First-principles data

Within HSE06+D3(BJ), ZrSeTe (P6_3mc) (remark: doubtful: it includes the strain energy of another functional's geometry) is found to have a formation energy of -1.26 eV per atom.